First-principles data

YIn$_{11}$Mo$_{12}$O$_{48}$ (yttrium indium molybdenum oxide) (No. 65) was studied in r2SCAN+U, where its shear modulus μ equals 85 GPa and its elastic modulus equals 223 GPa.